DFT results

Compound; Case; Functional; Remark; Log10 of the rate constant of desorption of the gaseous product in s⁻¹ (250 °C)
methyl-terminated amorphous SiO2 with residual OH (2.8 Si-CH3 and 1.4 OH per nm²), a model of SiOCH; "reaction [C4H11O3Si]* + Ru(tmm)(CO)3 → [C4H11O3Si]Ru(tmm)(CO)2* + CO (Ru(tmm)(CO)3 = tricarbonyl(trimethylenemethane)ruthenium) at a full inhibitor layer of butyltrihydroxysilane (bound by Si(nBu)(OH)3 → SiC4H11O3* + H*; 2.8 per nm²), less one molecule per cell,, 1.45 nm² supercell, gas pressure 10 Pa"; transition-state theory on HSE06-D3(BJ)//r²SCAN+rVV10; "not checked against measurements; one patch of a glass that a learned potential made; the slab may have a lower form; with estimated vibrations"; 12.9